Relaxed structures from a DFT study of the reaction In(CH3)3(g) + NH2* → NH(In(CH3)2)* + CH4(g) (exchange with a surface group; the two bonds swap partners) at a surface Al atom on otherwise H-covered AlN(0001)

They can include metastable forms and reference structures, such as a clean host or a free molecule. Learned potentials proposed many of the starting structures, and made any amorphous part.

A slab (Al48B3C3F9H28InN49), relaxed in r2SCAN+rVV10 with the first 45 atoms held:
141
Lattice="10.7519 0 0 -5.3759 9.3114 0 0 0 27.5" pbc="T T F"
F 3.006 1.156 6
F 8.248 2.026 6
F -0.502 3.026 6
F -2.37 4.259 6
F 2.872 5.129 6
F 4.874 6.13 6
F 3.006 7.363 6
F -2.504 8.233 6
F -0.502 9.234 6
B 3.584 0 6.457
B -1.792 3.104 6.457
B 3.584 6.208 6.457
H 8.96 0 6.987
H 0.896 1.552 6.987
H 6.272 1.552 6.987
H 3.584 3.104 6.987
H 0.896 4.656 6.987
H 6.272 4.656 6.987
H -1.792 6.208 6.987
H -4.48 7.76 6.987
H 0.896 7.76 6.987
N 3.584 0 7.997
N 8.96 0 7.997
N 0.896 1.552 7.997
N 6.272 1.552 7.997
N -1.792 3.104 7.997
N 3.584 3.104 7.997
N 0.896 4.656 7.997
N 6.272 4.656 7.997
N -1.792 6.208 7.997
N 3.584 6.208 7.997
N -4.48 7.76 7.997
N 0.896 7.76 7.997
Al 1.792 0 8.585
Al 7.168 0 8.585
Al -0.896 1.552 8.585
Al 4.48 1.552 8.585
Al 1.792 3.104 8.585
Al 7.168 3.104 8.585
Al -0.896 4.656 8.585
Al 4.48 4.656 8.585
Al -3.584 6.208 8.585
Al 1.792 6.208 8.585
Al -0.896 7.76 8.585
Al 4.48 7.76 8.585
N 7.168 0 10.469
N 9.859 1.54 10.482
N 4.483 1.555 10.467
N 1.789 3.101 10.459
N 7.165 3.093 10.472
N 4.484 4.649 10.47
N -0.897 4.66 10.477
N -3.582 6.22 10.458
N 1.78 6.211 10.465
N -0.89 7.762 10.471
N 4.484 7.769 10.467
N -3.588 9.31 10.477
Al 3.586 0.005 11.095
Al 0.9 1.547 11.096
Al 6.261 1.545 11.102
Al 3.583 3.093 11.084
Al 8.962 3.097 11.083
Al 0.9 4.659 11.084
Al 6.285 4.658 11.059
Al -1.788 6.222 11.085
Al 3.578 6.216 11.062
Al 0.893 7.76 11.105
Al 6.264 7.767 11.105
Al 3.582 9.301 11.106
N 6.307 4.664 12.916
N 3.573 6.213 12.941
N 3.586 0.015 12.992
N 0.905 1.548 12.975
N 6.251 1.545 12.986
N 3.577 3.097 12.954
N 8.966 3.09 12.998
N 0.902 4.657 12.955
N -1.786 6.231 12.958
N 0.896 7.764 12.982
N 6.255 7.765 12.993
N 3.578 9.288 12.993
Al 7.137 3.101 13.547
Al -0.882 4.689 13.536
Al 4.505 4.659 13.476
Al 1.799 0 13.615
Al 9.875 1.506 13.569
Al 4.463 1.57 13.65
Al 1.791 3.109 13.591
Al -3.574 6.215 13.572
Al 1.789 6.209 13.594
Al 4.46 7.729 13.633
Al -0.891 7.778 13.621
Al 1.782 9.31 13.631
N 4.579 4.656 15.291
N 7.173 3.105 15.443
N -0.911 4.668 15.419
N -3.566 6.226 15.441
N 7.156 0.013 15.499
N 9.86 1.521 15.471
N 1.784 3.12 15.467
N 1.781 6.184 15.472
N -0.891 7.782 15.495
N -3.597 9.306 15.499
N 4.443 1.63 15.568
N 4.439 7.677 15.562
Al -1.783 3.096 15.685
Al 3.566 3.274 16.047
Al 6.3 4.677 16.039
Al 6.266 7.742 16.043
Al 0.907 1.565 16.133
Al 0.855 4.651 16.127
Al 3.555 6.027 16.053
Al -1.79 6.224 16.114
Al 3.585 0.02 16.173
Al 6.27 1.567 16.173
Al 0.905 7.755 16.155
Al 3.555 9.281 16.181
N 3.4 4.648 17.524
H 6.182 4.711 17.642
H 0.894 1.605 17.726
H 0.673 4.598 17.71
H -1.851 6.119 17.7
H 0.974 7.705 17.749
H 6.274 7.71 17.738
H 6.337 1.676 17.763
H 3.637 9.31 17.771
H 4.269 4.638 18.062
H 2.622 4.646 18.18
C -1.873 9.254 18.165
H -1.885 8.178 18.399
H 2.599 0.492 18.466
H 4.349 0.362 18.713
H 7.416 5.383 19.61
In -3.941 8.014 19.572
H 10.128 0.428 19.799
H 0.876 1.282 20.189
C 0.318 0.36 20.339
C -3.081 6.192 20.29
H -1.997 6.298 20.321
H 7.293 5.982 21.291
H 0.135 0.205 21.402

A slab (Al48B3C2F9H24InN49), relaxed in r2SCAN+rVV10 with the first 45 atoms held:
136
Lattice="10.7519 0 0 -5.3759 9.3114 0 0 0 27.5" pbc="T T F"
F 3.006 1.156 6
F 8.248 2.026 6
F -0.502 3.026 6
F -2.37 4.259 6
F 2.872 5.129 6
F 4.874 6.13 6
F 3.006 7.363 6
F -2.504 8.233 6
F -0.502 9.234 6
B 3.584 0 6.457
B -1.792 3.104 6.457
B 3.584 6.208 6.457
H 8.96 0 6.987
H 0.896 1.552 6.987
H 6.272 1.552 6.987
H 3.584 3.104 6.987
H 0.896 4.656 6.987
H 6.272 4.656 6.987
H -1.792 6.208 6.987
H -4.48 7.76 6.987
H 0.896 7.76 6.987
N 3.584 0 7.997
N 8.96 0 7.997
N 0.896 1.552 7.997
N 6.272 1.552 7.997
N -1.792 3.104 7.997
N 3.584 3.104 7.997
N 0.896 4.656 7.997
N 6.272 4.656 7.997
N -1.792 6.208 7.997
N 3.584 6.208 7.997
N -4.48 7.76 7.997
N 0.896 7.76 7.997
Al 1.792 0 8.585
Al 7.168 0 8.585
Al -0.896 1.552 8.585
Al 4.48 1.552 8.585
Al 1.792 3.104 8.585
Al 7.168 3.104 8.585
Al -0.896 4.656 8.585
Al 4.48 4.656 8.585
Al -3.584 6.208 8.585
Al 1.792 6.208 8.585
Al -0.896 7.76 8.585
Al 4.48 7.76 8.585
N 7.17 0 10.47
N 9.858 1.54 10.478
N 4.483 1.554 10.473
N 1.789 3.103 10.456
N 7.166 3.093 10.471
N -0.897 4.659 10.475
N 4.485 4.65 10.467
N -3.582 6.217 10.455
N 1.78 6.211 10.463
N -0.891 7.764 10.477
N 4.482 7.769 10.464
N -3.586 9.309 10.483
Al 3.586 0.005 11.104
Al 6.266 1.547 11.1
Al 0.895 1.551 11.09
Al -1.788 3.096 11.085
Al 3.581 3.1 11.079
Al 0.899 4.661 11.087
Al 6.284 4.657 11.063
Al -1.79 6.216 11.082
Al 3.578 6.217 11.067
Al 0.899 7.759 11.101
Al 6.259 7.76 11.1
Al 3.586 9.301 11.113
N 3.574 3.106 12.946
N 6.307 4.661 12.919
N 3.573 6.213 12.942
N 3.587 0.017 13.031
N 6.257 1.549 12.986
N 0.897 1.553 12.963
N -1.783 3.089 12.998
N 0.9 4.659 12.955
N -1.788 6.224 12.952
N 0.901 7.762 12.976
N 6.247 7.754 12.98
N 3.583 9.289 12.998
Al -0.882 4.685 13.55
Al 4.502 4.666 13.487
Al 9.875 1.509 13.588
Al 4.477 1.61 13.622
Al 1.787 3.111 13.596
Al 7.149 3.103 13.552
Al -3.577 6.216 13.582
Al 1.794 6.205 13.606
Al -0.876 7.745 13.591
Al -3.622 9.305 13.577
Al 1.789 9.308 13.632
Al 4.458 7.722 13.662
N 4.584 4.648 15.297
N -0.911 4.674 15.427
N -3.566 6.215 15.441
N 7.153 0.012 15.493
N -0.875 1.523 15.494
N 1.779 3.114 15.456
N 7.18 3.095 15.453
N 1.768 6.196 15.475
N -0.897 7.773 15.49
N -3.615 9.301 15.464
N 4.433 1.634 15.578
N 4.433 7.671 15.571
Al -1.769 3.097 15.719
Al 3.561 0.021 15.762
Al 6.3 4.672 15.998
Al 3.536 3.319 16.118
Al 3.546 6.015 16.113
Al 0.929 1.567 16.162
Al 6.28 1.553 16.18
Al 0.871 4.65 16.151
Al -1.808 6.21 16.156
Al 6.259 7.724 16.163
Al 0.915 7.759 16.167
Al 3.561 9.271 16.2
N 3.362 4.663 17.501
H 1.093 1.566 17.746
H 0.599 4.549 17.716
H 6.27 4.65 17.654
H -1.837 6.149 17.74
H -4.369 7.729 17.74
H 8.959 0.047 17.784
H 6.303 1.653 17.759
H 0.918 7.745 17.756
H 2.521 4.666 18.082
In 4.903 4.685 19.145
H 4.316 2.031 19.406
H 4.428 7.369 19.4
C 4.898 2.719 20.02
C 4.992 6.655 19.999
H 5.909 2.325 20.114
H 6.025 6.99 20.053
H 4.443 2.78 21.009
H 4.575 6.614 21.005

A slab (Al48B3C3F9H28InN49), relaxed in r2SCAN+rVV10 with the first 45 atoms held:
141
Lattice="10.7519 0 0 -5.3759 9.3114 0 0 0 27.5" pbc="T T F"
F 3.006 1.156 6
F 8.248 2.026 6
F -0.502 3.026 6
F -2.37 4.259 6
F 2.872 5.129 6
F 4.874 6.13 6
F 3.006 7.363 6
F -2.504 8.233 6
F -0.502 9.234 6
B 3.584 0 6.457
B -1.792 3.104 6.457
B 3.584 6.208 6.457
H 8.96 0 6.987
H 0.896 1.552 6.987
H 6.272 1.552 6.987
H 3.584 3.104 6.987
H 0.896 4.656 6.987
H 6.272 4.656 6.987
H -1.792 6.208 6.987
H -4.48 7.76 6.987
H 0.896 7.76 6.987
N 3.584 0 7.997
N 8.96 0 7.997
N 0.896 1.552 7.997
N 6.272 1.552 7.997
N -1.792 3.104 7.997
N 3.584 3.104 7.997
N 0.896 4.656 7.997
N 6.272 4.656 7.997
N -1.792 6.208 7.997
N 3.584 6.208 7.997
N -4.48 7.76 7.997
N 0.896 7.76 7.997
Al 1.792 0 8.585
Al 7.168 0 8.585
Al -0.896 1.552 8.585
Al 4.48 1.552 8.585
Al 1.792 3.104 8.585
Al 7.168 3.104 8.585
Al -0.896 4.656 8.585
Al 4.48 4.656 8.585
Al -3.584 6.208 8.585
Al 1.792 6.208 8.585
Al -0.896 7.76 8.585
Al 4.48 7.76 8.585
N 7.168 0 10.469
N 9.859 1.54 10.482
N 4.483 1.555 10.466
N 1.79 3.102 10.459
N 7.166 3.093 10.472
N 4.484 4.649 10.47
N -0.897 4.66 10.477
N -3.582 6.22 10.457
N 1.78 6.211 10.465
N -0.89 7.762 10.471
N 4.484 7.769 10.467
N -3.588 9.31 10.477
Al 3.586 0.005 11.095
Al 0.9 1.547 11.096
Al 6.261 1.545 11.102
Al 3.583 3.093 11.084
Al 8.962 3.097 11.084
Al 0.9 4.659 11.084
Al 6.285 4.658 11.059
Al -1.788 6.222 11.086
Al 3.578 6.216 11.063
Al 0.893 7.761 11.105
Al 6.264 7.767 11.105
Al 3.582 9.301 11.106
N 6.307 4.665 12.916
N 3.574 6.213 12.941
N 3.586 0.015 12.992
N 0.905 1.548 12.975
N 6.252 1.545 12.986
N 3.577 3.097 12.954
N 8.966 3.091 12.999
N 0.902 4.657 12.955
N -1.786 6.232 12.958
N 0.896 7.764 12.982
N 6.255 7.765 12.993
N 3.578 9.288 12.993
Al 7.137 3.102 13.547
Al -0.882 4.69 13.536
Al 4.505 4.66 13.476
Al 1.799 0 13.615
Al 7.158 -0.001 13.631
Al 9.876 1.507 13.569
Al 4.464 1.57 13.65
Al 1.791 3.109 13.591
Al -3.574 6.215 13.572
Al 1.789 6.209 13.594
Al 4.46 7.729 13.634
Al -0.891 7.778 13.622
N 4.579 4.657 15.291
N 7.173 3.106 15.443
N -0.911 4.669 15.42
N -3.566 6.227 15.441
N 7.156 0.014 15.5
N 9.861 1.522 15.471
N 1.784 3.12 15.467
N 1.781 6.184 15.472
N -0.891 7.781 15.495
N -3.596 9.306 15.499
N 4.443 1.631 15.568
N 4.44 7.677 15.562
Al -1.782 3.096 15.685
Al 3.566 3.274 16.047
Al 6.301 4.677 16.039
Al 6.267 7.743 16.043
Al 0.908 1.565 16.134
Al 0.855 4.652 16.127
Al 3.555 6.027 16.054
Al -1.791 6.224 16.116
Al 3.585 0.02 16.174
Al 6.271 1.568 16.174
Al 0.905 7.755 16.155
Al 3.556 9.282 16.181
N 3.4 4.647 17.524
H 6.181 4.71 17.642
H 0.897 1.605 17.727
H 0.674 4.596 17.71
H -1.857 6.12 17.702
H 0.976 7.704 17.748
H 6.274 7.715 17.738
H 9.016 -0.001 17.772
H 6.341 1.68 17.763
H 4.267 4.639 18.063
H 2.62 4.646 18.179
C -1.864 9.258 18.165
H -1.888 8.183 18.406
H 2.621 0.508 18.48
H 4.37 0.353 18.704
H 7.355 5.389 19.648
In -3.949 8.033 19.573
H 10.242 0.602 19.673
C 0.337 0.403 20.325
H 0.989 1.274 20.338
C -3.092 6.209 20.295
H -2.007 6.292 20.267
H -0.005 0.186 21.337
H -3.423 6.031 21.318

A slab (Al48B3C3F9H28InN49), relaxed in r2SCAN+rVV10 with the first 45 atoms held:
141
Lattice="10.7519 0 0 -5.3759 9.3114 0 0 0 27.5" pbc="T T F"
F 3.006 1.156 6
F 8.248 2.026 6
F -0.502 3.026 6
F -2.37 4.259 6
F 2.872 5.129 6
F 4.874 6.13 6
F 3.006 7.363 6
F -2.504 8.233 6
F -0.502 9.234 6
B 3.584 0 6.457
B -1.792 3.104 6.457
B 3.584 6.208 6.457
H 8.96 0 6.987
H 0.896 1.552 6.987
H 6.272 1.552 6.987
H 3.584 3.104 6.987
H 0.896 4.656 6.987
H 6.272 4.656 6.987
H -1.792 6.208 6.987
H -4.48 7.76 6.987
H 0.896 7.76 6.987
N 3.584 0 7.997
N 8.96 0 7.997
N 0.896 1.552 7.997
N 6.272 1.552 7.997
N -1.792 3.104 7.997
N 3.584 3.104 7.997
N 0.896 4.656 7.997
N 6.272 4.656 7.997
N -1.792 6.208 7.997
N 3.584 6.208 7.997
N -4.48 7.76 7.997
N 0.896 7.76 7.997
Al 1.792 0 8.585
Al 7.168 0 8.585
Al -0.896 1.552 8.585
Al 4.48 1.552 8.585
Al 1.792 3.104 8.585
Al 7.168 3.104 8.585
Al -0.896 4.656 8.585
Al 4.48 4.656 8.585
Al -3.584 6.208 8.585
Al 1.792 6.208 8.585
Al -0.896 7.76 8.585
Al 4.48 7.76 8.585
N 1.79 0 10.488
N 7.171 0.001 10.468
N 9.86 1.539 10.473
N 4.482 1.553 10.477
N 1.786 3.103 10.461
N 7.164 3.094 10.461
N 4.486 4.649 10.469
N -0.895 4.662 10.468
N -3.581 6.216 10.455
N 1.779 6.208 10.465
N -0.893 7.763 10.481
N 4.483 7.77 10.465
Al 3.586 0.004 11.104
Al 0.889 1.553 11.099
Al 6.272 1.552 11.1
Al 3.579 3.101 11.076
Al 8.962 3.099 11.075
Al 0.89 4.659 11.095
Al 6.29 4.653 11.067
Al -1.789 6.208 11.089
Al 3.579 6.217 11.06
Al 0.9 7.76 11.096
Al 6.262 7.758 11.097
Al 3.587 9.307 11.113
N 3.57 3.108 12.947
N 6.316 4.657 12.922
N 3.575 6.214 12.935
N 3.585 0.013 13.043
N 0.887 1.557 12.982
N 6.265 1.554 12.982
N 8.964 3.092 12.956
N 0.89 4.655 12.971
N -1.787 6.211 12.96
N 0.905 7.761 12.971
N 6.253 7.753 12.979
N 3.582 9.298 12.998
Al 4.516 4.667 13.47
Al 7.163 0.002 13.625
Al 9.84 1.548 13.609
Al 4.49 1.612 13.599
Al 1.785 3.114 13.591
Al 7.182 3.104 13.591
Al -0.908 4.648 13.592
Al -3.574 6.209 13.59
Al 1.794 6.204 13.59
Al -0.87 7.728 13.58
Al 4.462 7.73 13.636
Al -3.629 9.304 13.569
N 4.577 4.653 15.282
N 7.15 0.01 15.49
N 9.857 1.53 15.49
N 1.783 3.112 15.485
N 7.181 3.088 15.46
N -0.927 4.653 15.456
N -3.564 6.225 15.451
N 1.787 6.191 15.467
N 4.446 7.671 15.543
N -0.88 7.769 15.477
N -3.609 9.306 15.481
N 4.431 1.634 15.551
Al 3.581 0.014 15.708
Al 0.883 1.559 16.042
Al 6.309 4.659 16.038
Al 3.568 6.037 16.047
Al 8.948 3.101 16.133
Al 3.566 3.298 16.054
Al 0.839 4.672 16.109
Al -1.8 6.205 16.15
Al 3.566 9.271 16.145
Al 6.281 1.569 16.171
Al 6.259 7.713 16.165
Al 0.923 7.759 16.162
N 3.419 4.658 17.523
H 6.16 4.685 17.637
H 0.947 1.529 17.74
H 0.765 4.636 17.698
H -1.794 6.242 17.739
H 3.608 9.264 17.734
H 6.189 1.59 17.765
H 0.948 7.719 17.753
H -4.433 7.808 17.756
H 4.299 4.669 18.045
C -1.724 3.02 18.127
H 2.651 4.677 18.188
H 8.922 1.952 18.366
H -0.754 3.489 18.358
H 8.268 3.567 18.687
In 0.208 1.737 19.551
H 5.035 8.42 19.698
H 2.475 3.152 20.03
H 1.094 4.274 19.984
H 8.981 0.023 20.211
C 1.442 3.308 20.344
C 4.687 9.258 20.298
H 4.974 9.125 21.341
H 1.401 3.286 21.433

A slab (Al48B3C2F9H24InN49), relaxed in r2SCAN+rVV10 with the first 45 atoms held:
136
Lattice="10.7519 0 0 -5.3759 9.3114 0 0 0 27.5" pbc="T T F"
F 3.006 1.156 6
F 8.248 2.026 6
F -0.502 3.026 6
F -2.37 4.259 6
F 2.872 5.129 6
F 4.874 6.13 6
F 3.006 7.363 6
F -2.504 8.233 6
F -0.502 9.234 6
B 3.584 0 6.457
B -1.792 3.104 6.457
B 3.584 6.208 6.457
H 8.96 0 6.987
H 0.896 1.552 6.987
H 6.272 1.552 6.987
H 3.584 3.104 6.987
H 0.896 4.656 6.987
H 6.272 4.656 6.987
H -1.792 6.208 6.987
H -4.48 7.76 6.987
H 0.896 7.76 6.987
N 3.584 0 7.997
N 8.96 0 7.997
N 0.896 1.552 7.997
N 6.272 1.552 7.997
N -1.792 3.104 7.997
N 3.584 3.104 7.997
N 0.896 4.656 7.997
N 6.272 4.656 7.997
N -1.792 6.208 7.997
N 3.584 6.208 7.997
N -4.48 7.76 7.997
N 0.896 7.76 7.997
Al 1.792 0 8.585
Al 7.168 0 8.585
Al -0.896 1.552 8.585
Al 4.48 1.552 8.585
Al 1.792 3.104 8.585
Al 7.168 3.104 8.585
Al -0.896 4.656 8.585
Al 4.48 4.656 8.585
Al -3.584 6.208 8.585
Al 1.792 6.208 8.585
Al -0.896 7.76 8.585
Al 4.48 7.76 8.585
N 1.788 0 10.482
N 7.172 0 10.472
N 9.858 1.535 10.47
N 4.482 1.552 10.476
N 1.783 3.105 10.46
N 7.166 3.093 10.467
N -0.893 4.66 10.465
N 4.486 4.652 10.471
N -3.58 6.217 10.457
N 1.779 6.211 10.466
N -0.887 7.762 10.482
N 4.477 7.772 10.466
Al 3.582 -0.001 11.096
Al 6.273 1.547 11.097
Al 0.886 1.552 11.095
Al -1.781 3.096 11.075
Al 3.575 3.101 11.07
Al 0.891 4.665 11.098
Al 6.29 4.653 11.063
Al -1.782 6.206 11.083
Al 3.575 6.22 11.065
Al 0.906 7.76 11.108
Al 6.256 7.762 11.091
Al 3.586 9.309 11.126
N 3.566 3.107 12.938
N 6.317 4.657 12.924
N 3.57 6.214 12.942
N 3.578 0.005 13.026
N 6.263 1.549 12.985
N 0.883 1.555 12.969
N -1.772 3.088 12.956
N 0.89 4.668 12.972
N -1.777 6.21 12.951
N 0.916 7.765 12.993
N 6.24 7.756 12.968
N 3.578 9.3 13.02
Al 4.504 4.666 13.454
Al -3.564 6.23 13.549
Al 9.855 1.545 13.645
Al 4.473 1.599 13.571
Al 1.77 3.112 13.582
Al 7.201 3.095 13.551
Al -0.901 4.647 13.606
Al 1.798 6.202 13.626
Al -0.868 7.73 13.575
Al -3.64 9.307 13.569
Al 7.166 0.007 13.652
Al 4.455 7.729 13.657
N 4.582 4.642 15.274
N 1.767 3.122 15.445
N 7.195 3.094 15.425
N -3.553 6.24 15.411
N 7.131 0.054 15.547
N -0.877 1.522 15.523
N 4.414 1.617 15.521
N -0.924 4.656 15.47
N 1.799 6.199 15.52
N -0.877 7.77 15.466
N -3.621 9.286 15.461
N 4.431 7.662 15.565
Al -1.821 9.31 15.705
Al 6.337 4.677 15.838
Al 3.524 3.278 16.024
Al 6.237 1.63 16.072
Al 0.845 4.654 16.15
Al 3.584 6.004 16.112
Al -1.792 6.211 16.141
Al 0.918 1.561 16.154
Al -1.777 3.089 16.184
Al 6.253 7.718 16.159
Al 0.909 7.77 16.189
Al 3.58 9.286 16.207
N 3.516 4.504 17.54
H 6.438 4.792 17.548
H 1.208 1.557 17.729
H 5.836 2.163 17.699
H 0.762 4.626 17.74
H -1.852 6.315 17.724
H 6.29 7.645 17.751
H 0.847 7.816 17.779
H 3.554 9.237 17.796
C 8.866 3.056 18.149
H 2.719 4.475 18.177
H 8.118 2.356 18.537
H -0.931 2.729 18.569
In 5.272 3.891 18.637
H -2.086 4.047 18.567
C 5.605 3.65 20.724
H 5.925 2.626 20.903
H 6.392 4.338 21.026
H 4.69 3.861 21.273
